Computed values

We ran rev-vdW-DF2 on the reaction Al(N(CH3)2)2(iPr-amd)* → Al(N(CH3)2)(iPr-amd)* + N(CH3)2* on Al/Ni-terminated NiAl(110) (iPr-amd: N,N'-diisopropylacetamidinate) and found that its Al-N distance in the transition state (breaking bond) is 2.66 Å, its magnitude of the transition state's imaginary frequency (rigid slab) is 71 cm-1, its net Bader charge on the adsorbate in the transition state is -0.39 e and its zero-point correction to the forward barrier is -0.01 eV.
We ran rev-vdW-DF2 on the reaction AlH2(N(CH3)3)* → AlH2* + N(CH3)3* on Al-terminated θ-CuAl2(001) and found that its Al-N distance in the transition state (breaking bond) is 3.23 Å, its magnitude of the transition state's imaginary frequency (rigid slab) is 54 cm-1, its net Bader charge on the adsorbate in the transition state is -0.06 e and its zero-point correction to the forward barrier is -0.07 eV.